Q: What does HSE06 give for the (001) surface of In2HfO5 (space group Cmcm) (10.7 Å film)?
A: The E_vac − E_VBM is 6.87 eV.

Q: What does LDA give for the (001) surface of Pb2SSe (space group I41/amd) (9.0 Å film)?
A: The E_vac − E_VBM is 4.72 eV.

Q: What does revTPSS give for a (010)-oriented orthorhombic ordered PbS0.4Se0.2Te0.4 surface (space group Imm2) (12.4 Å thick)?
A: The E_vac − E_VBM is 4.50 eV.

Q: What does WC give for a (11-20)-oriented hexagonal MgCN2 surface (space group P63/mmc) (6.5 Å thick)?
A: The E_vac − E_VBM is 5.40 eV.